Simulation summary

Crystal & Space group & Case & Method & Remark & Result \\
\hline
In4B2NSb5 & P3m1 & - & DFT-PBEsol & - & ΔH$_f$ 0.22 eV/atom \\
ordered GeSe$_{0.5}$Te$_{0.5}$ & R-3m & - & DFT (LDA) & doubtful: the gap is so narrow that the bands may be crossed or inverted & computed VBM–CBM gap 0.07 eV \\
Fe$_3$Co$_3$Ni$_4$ & P4mm & uniaxial strain ε = -1% along [001] & DFT-PBE & - & mean transverse normal strain 0.343 % \\
In5AlN6 & R3 & - & DFT-PBE & - & cell length a 6.065 Å; lattice parameter c 16.97 Å; density 6.312 g/cm3; average nearest-neighbour interatomic distance 2.061 Å; distance from nitrogen to the closest atom in its first coordination shell 1.938 Å; distance from nitrogen to the furthest atom in its first coordination sphere 2.179 Å \\